compound; case; theory; remark; result
gas-phase conversion of ZrF3I to ZrF2I2 via protonolysis by HI with release of HF; -; ωB97X-D3(BJ); -; "Zr-F distance (reacting bond in the first reactant) 1.89 Å; Zr-F Mayer bond order (reacting bond in the first reactant) 0.95; Hirshfeld charge on the Zr in the first reactant 0.88 e; H-I distance (reacting bond in the second reactant) 1.61 Å; H-I Mayer bond order (reacting bond in the second reactant) 0.99"
clean Rh(111); "reaction WCl4* → WCl3* + Cl* (further dissociation; following WCl5 → WCl4* + Cl*; the grafted W is bonded to four Rh of the surface), 0.99 nm² cell"; r²SCAN+rVV10; "not checked against measurements; r2SCAN+rVV10's magnetism here may be an artefact"; activation barrier 0.19 eV
amorphous ternary oxide containing gallium and zinc in a mole ratio of 5 to 1; "O atom (neighbours Ga at 1.85 Å (which has 4 O), Ga at 1.94 Å (4 O), Ga at 2.05 Å (5 O); H at 2.25 Å; 2.25 Å from the defect) at interstitial H (charge -1; as H on metal; nearest metals Zn at 1.6 Å, Ga at 1.8 Å, Ga at 2.7 Å, Ga at 2.8 Å and Ga at 2.8 Å)"; HSE06 on r²SCAN geometries; "such values missed their lab check; a learned potential made the glass; usually not the lowest form at this charge"; "quadrupole coupling C_Q of ¹⁷O 6.31 MHz; field-gradient asymmetry η 0.18"
originally bare cubic-phase TaN(100) in which 7.8 N per nm² were replaced by 2 O apiece; removal of one surface atom as TaO(g), 0.77 nm² cell; RPBE//r²SCAN+rVV10; "not checked against measurements; a rebuilt layer, which a real surface needn't reach; an upper bound; r2SCAN+rVV10's magnetism here may be an artefact; the slab may be too thin; the starting surface has a lower form"; removal energy (at the easiest site found, with any ligands taken from the surface) 5.89 eV